First-principles data

Formula & Case & Method & Remark & Core-level W 4f7/2 binding energy (from the Fermi level, calibrated to one measured line) [eV] & Core-level W 4f7/2 binding-energy shift (relative to the substrate's own line) [eV] \\
\hline
uncovered (110) face of tungsten & surface W atom (bonded to H and 10 W; level with the adsorbate-free surface's top heavy atom; one of 2 alike) beside the adsorbed product of the step C5H5* → C5H4* + H* (earlier: Cp is adsorbed alone), coverage 0.88 per nm² & PBEsol ΔSCF on r²SCAN+rVV10 geometries & its lab check passed, but had no case like this; the product may have lower forms & 31.20 & -0.19 \\